Q: What does r2SCAN+rVV10 give for the band of the Hf-O stretch of OH bonded to two Hf (mixed with the Hf-F stretch of F bonded to Hf and W; the higher in wavenumber of 2 such; one mode per cell) at the reacting site after the step O-H* + WF6 → O-WF5* + HF on OH-covered monoclinic HfO₂(1̄11) (2.3 terminal OH nm⁻², 2.3 bridging OH nm⁻²) (1.3 nm² per periodic cell) (remark: such values missed their lab check in r2SCAN+rVV10; other bonds also changed, which the equation doesn't show; the product may have lower forms; less sure, as it couples to atoms that were held)?
A: The ν̃_harm is 510 cm⁻¹ and the harmonic band position after H → D exchange is 494 cm⁻¹.